Simulation summary

PBEsol (partly with r²SCAN force constants) + T-matrix and Boltzmann transport predicts that the Zn_Ga defect in alpha-gallium oxide in R-3c (defects of charge -1 at 1×10²⁰ cm⁻³, no scattering by free electrons or holes, mean over crystal directions) (remark: the same calculation in r2SCAN missed its lab check on dopants that give free carriers; the defect's scattering is probably a little low) has a κ_L reduction at 300 K of 2.6 % and an additional thermal resistivity at 300 K of 1.7 m K/kW.

a mean-field microkinetic model on optB88-vdW//rev-vdW-DF2 (worse than guessing on published processes) gives RhSi growth on the Si-terminated (011) surface of MnP-type RhSi (lattice parameters b < a < c) by thermal ALD with Rh(CH2CHCH2)3 first and SiH4 second (doses: 10 Pa for 2 s then 100 Pa for 10 s, with 5 s purges) (remark: this model missed its lab check; growth from the precursor alone may be false; the precursor already loosens a ligand as it lands; the model has no sink for the precursor's carbon, so any that stays limits growth; self-limited growth) a net areal density of Rh atoms added per cycle at 200 °C of 3.8 atoms/nm², a net areal density of Si atoms added per cycle at 200 °C of 5.1 atoms/nm², a net areal density of Rh atoms added per cycle at 300 °C of 3.7 atoms/nm² and a net areal density of Si atoms added per cycle at 300 °C of 5.0 atoms/nm².

r²SCAN ΔSCF on r²SCAN+rVV10 geometries predicts that a C atom (in C2H7Si; bonded to 3 H and Si; one of 2 alike) of the adsorbed product of the step O-SiMe2(NMe2)* → O-SiHMe2* + MeN=CH2 (earlier: SiMe2(NMe2)2 binds at O-H and loses NMe2 as HNMe2) on α-cristobalite SiO2(101) with 4.9 single silanols per nm² (coverage 0.61 per nm²) (remark: not checked against measurements; the product may have lower forms) has a C 1s core-level binding energy minus that of C bonded to 3 H and one Si in SiMe2(NMe2)2(g) of 0.30 eV, an initial-state shift ΔE_init(C 1s) relative to C bonded to 3 H and Si in a free SiMe2(NMe2)2 molecule of 0.69 eV and a C 1s ΔE_B, final-state part (ref. C bonded to 3 H and 1 Si in SiMe2(NMe2)2 gas) of -0.39 eV.

a collision-limit estimate on CCSD(T)//PBE0-D3(BJ) gives the gas-phase reaction BCl2(hfac) → BCl2 + hfac (hfac: hexafluoroacetylacetonato) (remark: not checked against measurements) a common logarithm of an upper bound on the high-pressure-limit rate constant in s⁻¹ at 200 °C of -37.3, a common logarithm of an upper bound on the high-pressure-limit rate constant in s⁻¹ at 300 °C of -27.0 and a common logarithm of an upper bound on the high-pressure-limit rate constant in s⁻¹ at 400 °C of -19.9.

ωB97M-V//ωB97X-D3(BJ) gives the gas-phase dissociative electron attachment e⁻ + iPr-fmd → (CH3)2CHNCHN + iPr⁻ (parent molecule: the neutral radical of the N,N'-diisopropylformamidinato ligand) (remark: not checked against measurements) a thermodynamic threshold (T = 0 K) of 3.54 eV.

LAK on r²SCAN geometries gives an O atom (bonded to 2 Ga and 1 Zn; 2.91 Å from the defect) at interstitial H (charge +1; as a hydroxyl; nearest metals Zn at 2.5 Å, Zn at 2.5 Å, In at 2.7 Å, Ga at 2.9 Å and Zn at 3.0 Å) in amorphous multicomponent oxide with In, Ga and Zn cations in a mole ratio of 1:3:6 (remark: such values missed their lab check; a learned potential made the glass; the structure isn't a minimum in HSE06) a ¹⁷O quadrupolar coupling constant C_Q of -4.36 MHz.

optB88-vdW//r²SCAN+rVV10 gives the reaction aniline → C6H6N* + H* (by C-H scission) on bare Cu(110) (1.08 nm² cell) (remark: r2SCAN+rVV10 missed its lab check on barriers) an activation energy from the adsorbed state of 1.35 eV and an E_TS relative to the separated reactants of 0.12 eV.

HSE06 hybrid DFT predicts that t-phase (P42/nmc) HfO2 with Zr dopants on 75% of cation sites filling adjacent cation planes in turn, planes normal to b in the polar phase (no applied stress or strain, modeled with a Zr24Hf8O64 cell) has a smallest pseudocubic lattice constant of 5.070 Å, an intermediate axis length of the pseudocubic unit cell of 5.070 Å and a longest pseudocubic lattice parameter of 5.197 Å.

LAK on r²SCAN geometries gives an O atom (bonded to 3 In and 1 Zn; to 2 In and 1 Zn without the defect; 3.71 Å from the defect) at an O vacancy (charge 0; the missing O was bonded to 4 In; nearest metals In at 2.1 Å, In at 2.2 Å, In at 2.6 Å, In at 2.7 Å and Zn at 3.3 Å) in non-crystalline In-Zn oxide of metal composition In:Zn = 5:1 (remark: such values missed their lab check; a learned potential made the glass; the structure isn't a minimum in HSE06) a ¹⁷O quadrupolar coupling constant C_Q of 2.86 MHz.

r²SCAN+rVV10 gives Hf0.5Zr0.5O2:Mg (Pca2₁, 3.12% cation-site substitution, 1.56% of O sites vacant for charge balance) ((111) film, +2% epitaxial strain, one Zr16Hf15MgO63 SQS supercell) a volume per cation of 34.28 Å^3, a d_polar, anion average, referenced to fluorite sites of 0.250 Å and an average biaxial film stress σ_f (compressive negative) of 6.7 GPa.

rev-vdW-DF2 gives the elementary step SiH2N(CH3)2* → N(CH3)2* + SiH2* on NiSi(111) with mixed Ni/Si termination a N-Si bond length in the transition state (breaking bond) of 2.69 Å, a ν‡ (magnitude of the imaginary frequency, fixed slab) of 125 cm⁻¹, a net Bader charge of the adsorbate at the transition state of -0.49 e and a zero-point vibrational energy correction to the forward reaction barrier of -0.07 eV.

r²SCAN+rVV10//rev-vdW-DF2 gives Ir(CH2CHCH2)(CO)* → Ir(CH2CHCH2)* + CO* on Ir(211) (remark: this method puts whole depositions too far uphill) a ΔE_rxn (species adsorbed separately) of -0.30 eV.